First-principles data

When Fe4Ge (I4/m) is calculated with r²SCAN, the net magnetization is 2.06 μB/atom.

We ran r2SCAN+rVV10 on Zn(C4H6N2)(HPO3) (P21/c) and found that its net magnetization is 0.00 μB/atom.

We ran revTPSS on Ti2Ni3Cu3 (Pmm2) and found that its net magnetization is 0.00 μB/atom.

When Sc4GeS2 (Cmcm) is calculated with r²SCAN, the net magnetization is 0.00 μB/atom.

We ran HSE06 on MgGaAlSe4 (I-4) and found that its net magnetization is 0.00 μB/atom.

When Sn3O4 (P21/c) is calculated with r²SCAN, the net magnetization is 0.00 μB/atom.

We ran r²SCAN on GaLaSe2 (Pm) and found that its net magnetization is 0.00 μB/atom.

When BaInBi (P3m1) is calculated with r2SCAN+rVV10, the net magnetization is 0.00 μB/atom.

When MoYB3 (P21/m) is calculated with r²SCAN, the net magnetization is 0.00 μB/atom.

When AlGa10Zn2Hf3 (P4mm) is calculated with r2SCAN+rVV10, the net magnetization is 0.00 μB/atom.

When Ge2Se3 (P21/c) is calculated with r2SCAN+rVV10, the net magnetization is 0.00 μB/atom.

We ran r²SCAN on InNi2Ge (P21/m) and found that its net magnetization is 0.00 μB/atom.